DFT results

a collision-limit estimate on CCSD(T)//PBE0-D3(BJ) with Lindemann falloff run on gas-phase reaction MoOBr3 → MoBr3 + O (remark: not checked against measurements) finished: log10 of the upper-bound first-order rate constant (s⁻¹) at 300 °C under 100 Pa of N2 = -37.2
optB88-vdW//r2SCAN+rVV10 run on clean (111) surface of copper, reaction [C5H7O2]* + Ru(dmbd)(CO)3 → [C5H7O2]Ru(dmbd)(CO)2* + CO (Ru(dmbd)(CO)3 = tricarbonyl(2,3-dimethylbutadiene)ruthenium) at a full inhibitor layer of acetylacetone (enol) (bound by Hacac → C5H7O2* + ½ H2; 2.7 per nm²), cell footprint 1.48 nm² (remark: not checked against measurements) finished: ΔETS (vs. separated reactants) = 1.21 eV, Ea from the adsorbed state = 1.88 eV, reaction energy with the products still adsorbed, referenced to the separated reactants = 1.04 eV, reaction energy between isolated reactants and isolated products = 1.25 eV
r²SCAN run on InGaZnO4 in a low-density amorphous state at 5.53 g/cm³, In atom (bonded to 5 O at 2.07 to 2.39 Å), melt-quench model no. 5, without defects (remark: such values missed their lab check, which had only other elements; a learned potential made the glass; the sign means little, as η is near 1) finished: C_Q(¹¹⁵In) = 190 MHz, asymmetry parameter η of the electric field gradient tensor = 0.96
ωB97M-V//PBE0-D3(BJ) run on gas-phase reaction TaF(OH)4 → Ta(OH)4 + F finished: bond strength as the dissociation enthalpy at T = 298 K = 596.4 kJ/mol, Gibbs energy change on reaction at 298 K and 1 bar = 549 kJ/mol, Gibbs energy change on reaction at 500 K and 1 bar = 516 kJ/mol, Gibbs energy change on reaction at 700 K and 1 bar = 483 kJ/mol
rev-vdW-DF2 run on OBO* → BO* + O* on Ir(111) finished: B–O distance in the transition state, breaking bond = 1.88 Å, absolute value of the transition-state imaginary frequency, frozen slab = 414 cm-1, transition-state net Bader charge of the adsorbate = -0.69 e, zero-point energy correction to the forward activation energy = -0.05 eV
r2SCAN with HSE06 band edges run on monoclinic ZrO2 (P21/c, #14), iron interstitial defect, optimal growth conditions for doping, Fe at 0 eV on a chemical-potential scale where the pure element is 0 (remark: a lower state may be missing; an unsure finite-size correction; not checked against measurements) finished: formation energy (charge +4, Fermi level at VBM) = -6.58 eV
r2SCAN+rVV10 run on (di-sec-butylamino)silane adsorbed on hydroxylated α-Al2O3(0001), with 15.3 bridging OH per nm², molecular adsorption, coverage 0.73 nm⁻² finished: deformation energy of the surface = 0.01 eV, E(adsorbate in adsorbed geometry) − E(relaxed free adsorbate) = 0.03 eV, interaction energy (E_int) of the distorted fragments, adsorbate and surface = -0.86 eV, nonlocal correlation contribution to the adsorption energy (dispersion) = -0.54 eV
ωB97X-D3(BJ) run on the gas-phase protolysis GeCl4 + HI → GeCl3I + HCl finished: internuclear separation of the reacting Ge–Cl bond in the first reactant = 2.11 Å, Mayer bond order in reactant 1 of the Ge–Cl bond involved in the reaction = 1.12, Ge partial charge in the first reactant (Hirshfeld scheme) = 0.42 e, internuclear distance of the reacting H–I bond in the second reactant = 1.61 Å, Mayer bond order of the reacting H-I bond in the second reactant = 0.99
r²SCAN run on amorphous indium gallium zinc oxide with an atomic ratio of In:Ga:Zn = 3:1:1, O atom (bonded to 3 In and 1 Ga; 3.12 Å from the defect) at interstitial H (charge -1; as a hydroxyl; nearest metals In at 2.7 Å, In at 2.7 Å, In at 2.9 Å, In at 3.0 Å and Ga at 3.0 Å) (remark: such values missed their lab check; a learned potential made the glass; metals trap two of the electrons, and in HSE06 such forms are almost never as stable as charge +1; the sign means little, as η is near 1) finished: ¹⁷O quadrupolar coupling constant C_Q = -1.42 MHz, asymmetry parameter η of the electric field gradient tensor = 0.94
r2SCAN-D4//ωB97X-D3(BJ) run on homogeneous gas reaction in which IrF6 and TiCl4 swap ligands to yield IrClF5 and TiCl3F (remark: not checked against measurements; strong spin-orbit coupling is left out) finished: ΔH‡(298 K) from separated reactants on the quartet surface = 129.1 kJ/mol
HSE06 on r2SCAN geometries run on amorphous indium gallium zinc oxide with an atomic ratio of In:Ga:Zn = 2:1:2, Ga atom (bonded to 4 O; 2.31 Å from the defect) at an O vacancy holding two H (charge +2; as one H on metal and a hydroxyl; the missing O was bonded to 2 In, 1 Ga and 1 Zn; nearest metals Zn at 1.9 Å, In at 2.2 Å, Ga at 2.4 Å, In at 2.6 Å and Zn at 3.2 Å) (remark: such values missed their lab check; a learned potential made the glass) finished: C_Q (e²qQ/h) of ⁷¹Ga = 9.5 MHz
HSE06 on r2SCAN geometries run on amorphous ternary oxide containing indium and gallium in a mole ratio of 3 to 1, O atom (bonded to 1 In and 2 Ga at 1.79 to 2.11 Å), melt-quench model no. 3, without defects (remark: such values missed their lab check; a learned potential made the glass) finished: ¹⁷O quadrupolar coupling constant C_Q = 5.28 MHz